{"compound": "Cl at the Σ3 (112)[1-10] symmetric tilt grain boundary in bcc Mo", "system": "one solute atom per 0.73 nm²", "method": "r2SCAN meta-GGA", "remark": "not checked against measurements", "solute energy at the most stable free-surface site on either side of the fracture, relative to substitutional solution in bulk Mo (negative = segregates) [eV]": -6.65}